Calculated properties

Q: What does ωB97M-V//ωB97X-D3(BJ) give for the gas-phase dissociative electron attachment e⁻ + NiH(acac) → Ni(acac)⁻ + H (acac: acetylacetonato) (remark: not checked against measurements)?
A: The thermodynamic threshold (T = 0 K) is 2.14 eV.

Q: What does B2GP-PLYP-D3(BJ)//ωB97X-D3(BJ) give for the gas-phase dissociative ionization e⁻ + Nb(NtBu)Br → NbBr⁺ + NtBu + 2 e⁻ (remark: not checked against measurements)?
A: The thermodynamic threshold (T = 0 K) is 12.85 eV.

Task: estimate the PBE0-D3(BJ)//ωB97X-D3(BJ) result for the gas-phase electron-impact dissociative ionization SnCl$_3$Br + e⁻ → Cl⁺ + SnCl$_2$Br + 2e⁻ (remark: not checked against measurements).
Answer: thermodynamic threshold (T = 0 K) 16.42 eV

Q: What does CCSD(T)//ωB97X-D3(BJ) give for the gas-phase ion-pair formation e⁻ + PCl2(NEtMe) → PCl2⁻ + NEtMe⁺ (rearranged) + e⁻ (remark: not checked against measurements)?
A: The thermodynamic threshold (T = 0 K) is 6.73 eV.

Q: What does PBE0-D3(BJ)//ωB97X-D3(BJ) give for the gas-phase electron-impact dissociative ionization VO$_2$Cl + e⁻ → O⁺ + VOCl + 2e⁻ (remark: not checked against measurements)?
A: The thermodynamic threshold (T = 0 K) is 18.87 eV.

Q: What does ωB97M-V//ωB97X-D3(BJ) give for the formation of the PO⁺/Br⁻ ion pair in electron collisions with free POBr molecules (remark: not checked against measurements)?
A: The thermodynamic threshold (T = 0 K) is 8.12 eV.

Task: estimate the ωB97M-V//ωB97X-D3(BJ) result for SiF$_2$(SH)⁺ formation from gas-phase SiF$_3$(SH) (e⁻ + SiF$_3$(SH) → SiF$_2$(SH)⁺ + F + 2e⁻) (remark: not checked against measurements).
Answer: thermodynamic threshold (T = 0 K) 14.67 eV

Task: estimate the CCSD(T)//ωB97X-D3(BJ) result for the gas-phase dissociative electron attachment e⁻ + SiHF → SiH + F⁻ (remark: not checked against measurements).
Answer: thermodynamic threshold (T = 0 K) 2.82 eV